compound & symmetry & system & functional & remark & result \\
\hline
Nb3Ag & No. 225 & - & PBEsol & - & bulk modulus 178 GPa \\
FeSb2O6 & - & (100) film, about 9 Å thick, with S for the outermost O & HISS & doubtful: the run may have ended in a false, metastable or unconverged electronic or spin state & largest spin moment on one atom 4.234 μB \\
Ti3Pd2PtIn3 & No. 189 & - & r²SCAN & - & density 9.403 g/cm³; mean distance to the nearest neighbour 2.764 Å; lattice constant a 7.633 Å; lattice constant c 3.136 Å; mean distance from Pd to its 11 nearest neighbours 2.874 Å; mean distance from Pt to its 11 nearest neighbours 2.840 Å \\
RbTl3I4 & No. 65 & point defect O_{i}^0, 32-site supercell, all Δμ = 0 relative to the elemental phases & r²SCAN & doubtful: it includes the strain energy of another functional's geometry & formation energy 0.5 eV \\